{"formula": "As4Se2S3", "sg": "P21/m", "xc": "r2SCAN+rVV10", "density [g/cc]": 3.88, "formation energy ΔE_cp relative to the most competing phases [meV per atom]": 22, "cohesive energy per atom [eV per atom]": 3.12}
{"formula": "Cu3PSe3S", "sg": "Pmn21, no. 31", "xc": "r2SCAN+D3", "density [g/cc]": 5.32, "formation energy ΔE_cp relative to the most competing phases [meV per atom]": -1}
{"formula": "WRh6Pt2Zn", "sg": "C2/m", "xc": "r2SCAN meta-GGA", "density [g/cc]": 14.71, "cohesive energy per atom [eV per atom]": 5.56, "DOS(E_F) [per eV per atom]": 0.83}
{"formula": "K4PtSe5", "sg": "Pmma, no. 51", "case": "spin-unpolarized", "xc": "r2SCAN+rVV10", "density [g/cc]": 4.51, "cohesive energy per atom [eV per atom]": 3.31}
{"formula": "CoICl", "sg": "Cc, no. 9", "xc": "r2SCAN+U", "density [g/cc]": 3.60, "formation energy ΔE_cp relative to the most competing phases [meV per atom]": 24}
{"formula": "Cd3SnAs2Te2", "sg": "Pmc21, no. 26", "xc": "DFT (PBEsol)", "density [g/cc]": 5.79, "DOS(E_F) [per eV per atom]": 0.01}
{"formula": "RaBaPb", "sg": "Pnma, no. 62", "xc": "r2SCAN+rVV10", "density [g/cc]": 6.84, "cohesive energy per atom [eV per atom]": 3.03}
{"formula": "AgUF6", "sg": "P42/m, no. 84", "xc": "DFT (PBEsol)", "density [g/cc]": 6.45}
{"formula": "Pd5HgP", "sg": "P4/mmm, no. 123", "xc": "r2SCAN meta-GGA", "density [g/cc]": 11.57, "formation energy ΔE_cp relative to the most competing phases [meV per atom]": -32, "cohesive energy per atom [eV per atom]": 3.89, "DOS(E_F) [per eV per atom]": 0.35}
{"formula": "WSCl2", "sg": "I-4m2", "xc": "r2SCAN+U", "density [g/cc]": 3.71, "formation energy ΔE_cp relative to the most competing phases [meV per atom]": 261}
{"formula": "LiBaVO4", "sg": "P63, no. 173", "xc": "r2SCAN+rVV10", "density [g/cc]": 4.06, "formation energy ΔE_cp relative to the most competing phases [meV per atom]": 49, "cohesive energy per atom [eV per atom]": 5.79}
{"formula": "LuPtIn2", "sg": "Cmcm", "xc": "r2SCAN meta-GGA", "density [g/cc]": 11.63, "cohesive energy per atom [eV per atom]": 4.51, "DOS(E_F) [per eV per atom]": 0.34}
{"formula": "LiYb2ZnSnSb", "sg": "P3m1, no. 156", "case": "spin-unpolarized", "xc": "r2SCAN meta-GGA", "density [g/cc]": 7.85, "cohesive energy per atom [eV per atom]": 2.95, "DOS(E_F) [per eV per atom]": 0.35}
{"formula": "Cr2CCl2", "sg": "R-3m, no. 166", "xc": "r2SCAN+rVV10", "density [g/cc]": 4.23, "formation energy ΔE_cp relative to the most competing phases [meV per atom]": 5, "cohesive energy per atom [eV per atom]": 4.44}
{"formula": "CaMgP2Se6", "sg": "R3", "xc": "r2SCAN+rVV10", "density [g/cc]": 3.92, "formation energy ΔE_cp relative to the most competing phases [meV per atom]": 28, "cohesive energy per atom [eV per atom]": 3.60}
{"formula": "Fe2BeB2", "sg": "Cmmm, no. 65", "xc": "r2SCAN meta-GGA", "density [g/cc]": 5.86, "formation energy ΔE_cp relative to the most competing phases [meV per atom]": 63, "cohesive energy per atom [eV per atom]": 5.34, "DOS(E_F) [per eV per atom]": 0.29}
{"formula": "rubidium hexafluorocobaltate(III)", "sg": "C2/m, no. 12", "xc": "r2SCAN+U", "density [g/cc]": 3.92, "formation energy ΔE_cp relative to the most competing phases [meV per atom]": -14}
{"formula": "lutetium tantalate", "sg": "I41/a, no. 88", "measured": "LuTaO4 (phase not stated): density = 9.75 g/cm³", "xc": "r2SCAN meta-GGA", "density [g/cc]": 9.80, "formation energy ΔE_cp relative to the most competing phases [meV per atom]": 14, "cohesive energy per atom [eV per atom]": 7.45}
{"formula": "BaS", "sg": "Pm-3m", "measured": "BaS (cubic, Fm-3m): density = 4.25 g/cm³ (298 K); BaS (rock salt, Fm-3m): cohesive energy = 214.6 kcal/mol", "xc": "r2SCAN meta-GGA", "density [g/cc]": 4.99, "cohesive energy per atom [eV per atom]": 4.73}
{"formula": "Li2CdGeS4", "sg": "Pmn21, no. 31", "xc": "r2SCAN+rVV10", "density [g/cc]": 3.24, "formation energy ΔE_cp relative to the most competing phases [meV per atom]": -30, "cohesive energy per atom [eV per atom]": 3.61}
{"formula": "KLiN", "sg": "I4/mmm", "case": "no spin", "xc": "r2SCAN+rVV10", "density [g/cc]": 2.42, "cohesive energy per atom [eV per atom]": 2.38}
{"formula": "MgIn3", "sg": "Pm-3m, no. 221", "xc": "r2SCAN meta-GGA", "density [g/cc]": 6.30, "formation energy ΔE_cp relative to the most competing phases [meV per atom]": 15, "cohesive energy per atom [eV per atom]": 2.30, "DOS(E_F) [per eV per atom]": 0.32}
{"formula": "Tl5Nb2S4Cl9", "sg": "Immm, no. 71", "xc": "DFT (PBE)", "density [g/cc]": 4.88, "formation energy ΔE_cp relative to the most competing phases [meV per atom]": -2, "cohesive energy per atom [eV per atom]": 3.52}
{"formula": "Na2HgIn", "sg": "F-43m, no. 216", "xc": "r2SCAN meta-GGA", "density [g/cc]": 6.31, "formation energy ΔE_cp relative to the most competing phases [meV per atom]": 18, "cohesive energy per atom [eV per atom]": 1.50, "DOS(E_F) [per eV per atom]": 0.33}
{"formula": "MgMnSn", "sg": "P4/nmm, no. 129", "xc": "r2SCAN+rVV10", "density [g/cc]": 5.30, "formation energy ΔE_cp relative to the most competing phases [meV per atom]": -3, "cohesive energy per atom [eV per atom]": 3.09, "DOS(E_F) [per eV per atom]": 0.35}
{"formula": "CsAu3Te2", "sg": "P-3m1", "xc": "r2SCAN meta-GGA", "density [g/cc]": 7.57, "cohesive energy per atom [eV per atom]": 3.03}
{"formula": "LaBiAs", "sg": "P4/nmm, no. 129", "xc": "r2SCAN meta-GGA", "density [g/cc]": 8.01, "formation energy ΔE_cp relative to the most competing phases [meV per atom]": 241, "cohesive energy per atom [eV per atom]": 4.01, "DOS(E_F) [per eV per atom]": 0.82}
{"formula": "Li4NiCuN2", "sg": "P6/mmm", "xc": "r2SCAN meta-GGA", "density [g/cc]": 3.44, "formation energy ΔE_cp relative to the most competing phases [meV per atom]": 46, "cohesive energy per atom [eV per atom]": 3.40, "DOS(E_F) [per eV per atom]": 0.23}
{"formula": "LiCuO2", "sg": "P3m1, no. 156", "xc": "r2SCAN meta-GGA", "density [g/cc]": 4.86, "formation energy ΔE_cp relative to the most competing phases [meV per atom]": 40, "cohesive energy per atom [eV per atom]": 4.03, "DOS(E_F) [per eV per atom]": 0.12}
{"formula": "AgCd", "sg": "I4/mcm, no. 140", "xc": "r2SCAN meta-GGA", "density [g/cc]": 9.47, "formation energy ΔE_cp relative to the most competing phases [meV per atom]": 57, "cohesive energy per atom [eV per atom]": 1.98, "DOS(E_F) [per eV per atom]": 0.27}
{"formula": "NaBaSb", "sg": "P-62m, no. 189", "xc": "BEEF-vdW", "density [g/cc]": 4.30}
{"formula": "RbLiMnO2", "sg": "P-4m2, no. 115", "xc": "r2SCAN meta-GGA", "density [g/cc]": 3.68, "cohesive energy per atom [eV per atom]": 4.00}